1. C₇H₆BrNO (space group P2₁2₁2₁): r2SCAN+rVV10 shifted to the HSE06 gap energy at which direct absorption first reaches 1 per micrometre 4.01 eV, calculated onset–gap separation (E_onset − E_gap) 0.16 eV, energy at which direct absorption first reaches 10 per micrometre 4.05 eV, 589 nm absorption coefficient due to k-conserving transitions 0.00 per μm, ideal PCE at 0.5 μm absorber thickness (direct transitions only) 0.0 %
2. SrGa12O19 (space group P63mc): r2SCAN shifted to the HSE06 gap energy at which direct absorption first reaches 1 per micrometre 4.52 eV, calculated onset–gap separation (E_onset − E_gap) 0.54 eV, energy at which direct absorption first reaches 10 per micrometre 5.57 eV, 589 nm absorption coefficient due to k-conserving transitions 0.00 per μm, ideal PCE at 0.5 μm absorber thickness (direct transitions only) 0.0 %
3. B2 Ca1 H16 N4 (space group C2/m): r2SCAN+rVV10 shifted to the HSE06 gap energy at which direct absorption first reaches 1 per micrometre 7.35 eV, calculated onset–gap separation (E_onset − E_gap) 0.11 eV, energy at which direct absorption first reaches 10 per micrometre 7.57 eV, 589 nm absorption coefficient due to k-conserving transitions 0.00 per μm, ideal PCE at 0.5 μm absorber thickness (direct transitions only) 0.0 %
4. Cl2 Nd1 O2 Sm1 (space group P4mm): r2SCAN shifted to the HSE06 gap (remark: 4f levels left out) energy at which direct absorption first reaches 1 per micrometre 6.72 eV, calculated onset–gap separation (E_onset − E_gap) 0.60 eV, energy at which direct absorption first reaches 10 per micrometre 6.96 eV, 589 nm absorption coefficient due to k-conserving transitions 0.00 per μm, ideal PCE at 0.5 μm absorber thickness (direct transitions only) 0.0 %
5. Cs3 S6 Tm1 Y2 (space group C2/m): r2SCAN+rVV10 shifted to the HSE06 gap (remark: 4f levels left out) energy at which direct absorption first reaches 1 per micrometre 3.66 eV, calculated onset–gap separation (E_onset − E_gap) 0.62 eV, energy at which direct absorption first reaches 10 per micrometre 3.82 eV, 589 nm absorption coefficient due to k-conserving transitions 0.00 per μm, ideal PCE at 0.5 μm absorber thickness (direct transitions only) 0.6 %
6. Ca1 Fr1 P1 S4 (space group P2₁/m): r2SCAN+rVV10 shifted to the HSE06 gap energy at which direct absorption first reaches 1 per micrometre 4.17 eV, calculated onset–gap separation (E_onset − E_gap) 0.46 eV, energy at which direct absorption first reaches 10 per micrometre 4.61 eV, 589 nm absorption coefficient due to k-conserving transitions 0.00 per μm, ideal PCE at 0.5 μm absorber thickness (direct transitions only) 0.0 %
7. LaC2AtO6 (space group C2/c): r2SCAN shifted to the HSE06 gap with spin–orbit coupling energy at which direct absorption first reaches 1 per micrometre 3.46 eV, calculated onset–gap separation (E_onset − E_gap) 0.04 eV, energy at which direct absorption first reaches 10 per micrometre 5.17 eV, 589 nm absorption coefficient due to k-conserving transitions 0.00 per μm, ideal PCE at 0.5 μm absorber thickness (direct transitions only) 1.4 %
8. Ba3 O9 Pu1 Zr2 (space group P3̄m1): r2SCAN shifted to the HSE06 gap energy at which direct absorption first reaches 1 per micrometre 4.90 eV, calculated onset–gap separation (E_onset − E_gap) 1.15 eV, energy at which direct absorption first reaches 10 per micrometre 5.35 eV, 589 nm absorption coefficient due to k-conserving transitions 0.00 per μm, ideal PCE at 0.5 μm absorber thickness (direct transitions only) 0.1 %
9. C5H4CoNO3P (space group P21/c): r2SCAN+rVV10 shifted to the HSE06 gap energy at which direct absorption first reaches 1 per micrometre 4.02 eV, calculated onset–gap separation (E_onset − E_gap) 0.30 eV, energy at which direct absorption first reaches 10 per micrometre 4.28 eV, 589 nm absorption coefficient due to k-conserving transitions 0.00 per μm, ideal PCE at 0.5 μm absorber thickness (direct transitions only) 0.1 %
10. Ag2 F6 Ti1 (space group P3̄1m): r2SCAN shifted to the HSE06 gap energy at which direct absorption first reaches 1 per micrometre 4.62 eV, calculated onset–gap separation (E_onset − E_gap) 0.12 eV, energy at which direct absorption first reaches 10 per micrometre 4.67 eV, 589 nm absorption coefficient due to k-conserving transitions 0.00 per μm, ideal PCE at 0.5 μm absorber thickness (direct transitions only) 0.0 %
11. Cl1 Li3 Se3 Te1 (space group R3m): r2SCAN+rVV10 shifted to the HSE06 gap energy at which direct absorption first reaches 1 per micrometre 2.96 eV, calculated onset–gap separation (E_onset − E_gap) 0.38 eV, energy at which direct absorption first reaches 10 per micrometre 3.17 eV, 589 nm absorption coefficient due to k-conserving transitions 0.00 per μm, ideal PCE at 0.5 μm absorber thickness (direct transitions only) 4.5 %
12. Bi2 O9 S2 (space group P1̄): r2SCAN shifted to the HSE06 gap energy at which direct absorption first reaches 1 per micrometre 5.53 eV, calculated onset–gap separation (E_onset − E_gap) 0.33 eV, energy at which direct absorption first reaches 10 per micrometre 5.74 eV, 589 nm absorption coefficient due to k-conserving transitions 0.00 per μm, ideal PCE at 0.5 μm absorber thickness (direct transitions only) 0.0 %